DFT results

| Crystal | System | Method | Remark | ⁶⁷Zn Fermi contact parameter a [MHz] | Axial hyperfine parameter b(⁶⁷Zn) (where A∥ = a + 2b) [MHz] |
|---|---|---|---|---|---|
| ZnO | Sn-Ag pair (SnZn–AgZn), charge +2, spin 1/2, about C1 symmetry, nucleus: Zn with 4 O at 1.96 to 1.98 Å, 3.47 Å from the atom with the most spin | PBEsol on HSE06 geometries | the isotropic part lacks core polarization | -4.43 | -1.38 |